We ran LAK on r2SCAN geometries on a Zn atom (bonded to 4 O; 3.13 Å from the defect) at interstitial H (charge -1; as a hydroxyl; nearest metals Ga at 2.4 Å, Ga at 2.4 Å, Zn at 2.6 Å, Zn at 3.1 Å and Zn at 3.1 Å) in amorphous InGaZnO4 (remark: such values missed their lab check; a learned potential made the glass; metals trap two of the electrons, and in HSE06 such forms are almost never as stable as charge +1; includes a lasting rearrangement of the glass) and found that its ⁶⁷Zn C_Q is 27.0 MHz.